First-principles data

| Formula | Case | Theory | Remark | Initial-state In 1s core-level binding energy shift relative to the In average in the defect-free film [eV] | In 1s binding energy shift in the initial-state approximation, relative to the same atom without the defect [eV] |
|---|---|---|---|---|---|
| amorphous InGaZnO_x (In/Ga/Zn molar ratio 2/1/1) | In atom (bonded to 6 O; 3.49 Å from the defect) at interstitial H (charge +1; as a hydroxyl; nearest metals Zn at 2.4 Å, Ga at 2.5 Å, In at 2.7 Å, Zn at 2.8 Å and Ga at 3.1 Å) | DFT (r2SCAN) | not checked against measurements; a learned potential made the glass; without the cell's charged background, about 0.2 eV higher per unit of positive charge; with the core hole its sign may differ | -0.17 | 0.05 |
| amorphous In-Zn-O with In:Zn = 1:1 | In atom (bonded to 5 O; 2.73 Å from the defect) at interstitial H (charge -1; as a hydroxyl; nearest metals In at 2.6 Å, In at 2.6 Å, Zn at 2.7 Å, In at 2.7 Å and Zn at 2.7 Å) | DFT (r2SCAN) | not checked against measurements; a learned potential made the glass; the structure isn't a minimum in HSE06; it may ionize in a larger cell; metals trap two of the electrons, and in HSE06 such forms are almost never as stable as charge +1; includes a lasting rearrangement of the glass; without the cell's charged background, about 0.2 eV higher per unit of positive charge; with the core hole its sign may differ | -0.27 | -0.07 |
| amorphous In-Ga-Zn oxide (In:Ga:Zn = 5:1:6) | In atom (bonded to 5 O; 3.71 Å from the defect) at interstitial H (charge -1; as a hydroxyl; nearest metals Zn at 2.5 Å, In at 2.6 Å, In at 2.6 Å, Ga at 2.7 Å and Zn at 2.9 Å) | DFT (r2SCAN) | not checked against measurements; a learned potential made the glass; it may ionize in a larger cell; metals trap two of the electrons, and in HSE06 such forms are almost never as stable as charge +1; without the cell's charged background, about 0.2 eV higher per unit of positive charge; with the core hole its sign may differ | -0.04 | -0.05 |
| amorphous InGaZnO4 (cooled at 3 K/ps) | In atom (bonded to 5 O; 3.69 Å from the defect) at interstitial H (charge +1; as a hydroxyl; nearest metals Zn at 2.5 Å, Zn at 2.6 Å, In at 2.7 Å, Zn at 2.9 Å and Zn at 3.0 Å) | DFT (r2SCAN) | not checked against measurements; a learned potential made the glass; without the cell's charged background, about 0.2 eV higher per unit of positive charge; with the core hole its sign may differ | 0.08 | 0.08 |
| amorphous In-Ga-Zn oxide (In:Ga:Zn = 5:1:3) | In atom (bonded to 6 O; 3.05 Å from the defect) at interstitial H (charge -1; as H on metal; nearest metals Zn at 1.7 Å, In at 2.0 Å, In at 3.0 Å, Zn at 3.1 Å and In at 3.5 Å) | DFT (r2SCAN) | not checked against measurements; a learned potential made the glass; usually not the lowest form at this charge; without the cell's charged background, about 0.2 eV higher per unit of positive charge; with the core hole its sign may differ | -0.10 | 0.00 |
| amorphous InGaZnO_x (In/Ga/Zn molar ratio 2/2/1) | In atom (bonded to 6 O; 3.60 Å from the defect) at interstitial H (charge +1; as a hydroxyl; nearest metals In at 2.3 Å, In at 2.6 Å, In at 2.7 Å, In at 2.7 Å and Ga at 3.0 Å) | DFT (r2SCAN) | not checked against measurements; a learned potential made the glass; includes a lasting rearrangement of the glass; without the cell's charged background, about 0.2 eV higher per unit of positive charge; with the core hole its sign may differ | -0.16 | -0.01 |
| glassy In2O3 | In atom (bonded to 5 O; 2.53 Å from the defect) at interstitial H (charge +1; as a hydroxyl; nearest metals In at 2.5 Å, In at 2.6 Å, In at 2.9 Å, In at 3.1 Å and In at 3.3 Å) | DFT (r2SCAN) | not checked against measurements; a learned potential made the glass; the structure isn't a minimum in HSE06; without the cell's charged background, about 0.2 eV higher per unit of positive charge; with the core hole its sign may differ | 0.37 | 0.60 |
| amorphous In-Zn-O with In:Zn = 1:2 | In atom (bonded to 5 O; to 6 O without the defect; 4.00 Å from the defect) at interstitial H (charge -1; as H on metal; nearest metals Zn at 1.6 Å, Zn at 1.8 Å, Zn at 2.3 Å, Zn at 3.1 Å and In at 3.3 Å) | DFT (r2SCAN) | not checked against measurements; a learned potential made the glass; usually not the lowest form at this charge; includes a lasting rearrangement of the glass; without the cell's charged background, about 0.2 eV higher per unit of positive charge; with the core hole its sign may differ | -0.08 | -0.17 |
| amorphous In-Ga-O with In:Ga = 2:1 | In atom (bonded to 6 O; to 7 O without the defect; 2.64 Å from the defect) at an O vacancy (charge 0; the missing O was bonded to 4 In; nearest metals In at 1.9 Å, In at 2.1 Å, In at 2.2 Å, In at 2.6 Å and In at 3.6 Å) | DFT (r2SCAN) | not checked against measurements; a learned potential made the glass; it may ionize in a larger cell; with the core hole its sign may differ | 0.17 | -0.04 |
| amorphous InGaZnO_x (In/Ga/Zn molar ratio 3/1/1) | In atom (neighbours O at 2.07, 2.13, 2.17 and 2.40 Å; H at 1.82 Å; nearest metal Ga at 3.13 Å; 1.82 Å from the defect) at interstitial H (charge -1; as H on metal; nearest metals In at 1.8 Å, In at 2.2 Å, Ga at 2.6 Å, In at 2.8 Å and In at 3.4 Å) | DFT (r2SCAN) | not checked against measurements; a learned potential made the glass; usually not the lowest form at this charge; includes a lasting rearrangement of the glass; without the cell's charged background, about 0.2 eV higher per unit of positive charge; with the core hole its sign may differ | 0.36 | -0.10 |
| amorphous In-Ga-Zn oxide (In:Ga:Zn = 3:2:1) | In atom (bonded to 5 O; 3.68 Å from the defect) at interstitial H (charge +1; as a hydroxyl; nearest metals Ga at 2.4 Å, In at 2.6 Å, In at 2.9 Å, In at 2.9 Å and In at 3.1 Å) | DFT (r2SCAN) | not checked against measurements; a learned potential made the glass; includes a lasting rearrangement of the glass; without the cell's charged background, about 0.2 eV higher per unit of positive charge; with the core hole its sign may differ | 0.34 | -0.02 |
| amorphous In-Ga oxide (In:Ga = 1:1) | In atom (bonded to 5 O; 2.32 Å from the defect) at an O vacancy (charge +2; the missing O was bonded to 3 In; nearest metals In at 1.9 Å, In at 2.3 Å, In at 2.4 Å, In at 3.1 Å and Ga at 3.2 Å) | DFT (r2SCAN) | not checked against measurements; a learned potential made the glass; without the cell's charged background, about 0.2 eV higher per unit of positive charge; with the core hole its sign may differ | -0.07 | 0.13 |